Simulation summary

With HSE06, we obtain for Ti8Cd2CuAg (space group Pmm2) (remark: doubtful: it includes the strain energy of another functional's geometry) a formation enthalpy of -0.04 eV/atom. With PBEsol, we obtain for Sc5Ru4Pt (space group P4/mmm) a formation enthalpy of -0.68 eV/atom. Calculations on CsSnBiI4Br2 (space group Cc) with r²SCAN (remark: doubtful: it includes the strain energy of another functional's geometry) yield a formation enthalpy of -1.05 eV/atom. Calculations on Hf2TiSnS8 (space group C2/m) with r²SCAN (remark: doubtful: it includes the strain energy of another functional's geometry) yield a formation enthalpy of -1.39 eV/atom. Calculations on YZr3 (space group P63/mmc) with SevenNet-l3i5 (machine-learned potential) yield a formation enthalpy of 0.06 eV/atom. With rVV10, we obtain for Li2ThBr6 (space group P-31m) a formation enthalpy of -1.94 eV/atom. With PET-MAD-S 1.6 (machine-learned potential), we obtain for Y2Ag2MgGa2 (space group C2/m) a formation enthalpy of -0.46 eV/atom. With r²SCAN, we obtain for SrAg2Te2 (space group I4/mmm) a formation enthalpy of -0.80 eV/atom. Calculations on RaPo (space group Fm-3m) with r²SCAN yield a formation enthalpy of -1.78 eV/atom. With OFR2, we obtain for BaCu2Si (space group Pmmn) (remark: doubtful: it includes the strain energy of another functional's geometry) a formation enthalpy of -0.28 eV/atom. Calculations on ordered Al0.5In0.25Ga0.25Se0.5S0.5 (space group Cm) with r²SCAN+D3(BJ) yield a formation enthalpy of -0.78 eV/atom. Calculations on Ba2SiS5 (space group Cm) with AM05 (remark: doubtful: it includes the strain energy of another functional's geometry) yield a formation enthalpy of -1.32 eV/atom. Calculations on ordered Sr0.5Ca0.5Al2Po4 (space group P422) with PET-MAD-S 1.6 (machine-learned potential) yield a formation enthalpy of -0.69 eV/atom. With OFR2, we obtain for Ta8HfVB12 (space group C2/m) (remark: doubtful: it includes the strain energy of another functional's geometry) a formation enthalpy of -0.82 eV/atom. Calculations on Na2LaSbTe4 (space group P2/m) with r²SCAN yield a formation enthalpy of -1.09 eV/atom. Calculations on Ag4SnSb (space group P4/mmm) with HSE06 (remark: doubtful: it includes the strain energy of another functional's geometry) yield a formation enthalpy of 0.06 eV/atom.